First-principles data

With rev-vdW-DF2, we obtain for the band of the symmetric Si-O stretch of OH bonded to Si (2 modes per cell) at the reacting site before the step O-H* + HfCl4 → O-HfCl3* + HCl on hydroxylated α-quartz SiO2(0001) with 9.7 geminal Si–OH per nm² (1.4 nm² surface cell) a mean length of the stretching bonds of 1.646 Å.